First-principles data

## orthorhombic GePdS3 in Pmma
hybrid DFT (HSE06) results
formation energy from the elements: -0.47 eV/atom